Mn3Sn in P63/mmc, (10-10) surface, 4.6 Å film
functional: PBEsol+SOC
remark: doubtful
average DOS within approximately ±0.2 eV of the Fermi level: 0.822 states/eV per atom
largest atomic spin magnetic moment: 2.794 μ_B
highest atom-resolved orbital moment m_L in absolute value: 0.023 μ_B